{"formula": "short-circuited thin-film capacitor of (001)-oriented P4mm KNbO3 contacted by the NbO2 planes of two SrNbO3(001) electrodes", "case": "17 cation planes thick, ending in KO, cubic perovskite SrNbO3 strained to fit the film, started as one domain, polarity named as it started, planes counted from the interface that the polarization points away from", "xc": "r2SCAN+rVV10", "remark": "not checked against measurements; the film split into two opposed domains, so its polarization and field are only means", "cation ⟨q_Bader⟩ in cation layer 13 [e]": 0.83, "cation ⟨q_Bader⟩ in cation layer 14 [e]": 2.82, "cation ⟨q_Bader⟩ in cation layer 15 [e]": 0.83, "cation ⟨q_Bader⟩ in cation layer 16 [e]": 2.80, "cation ⟨q_Bader⟩ in cation layer 17 [e]": 0.83}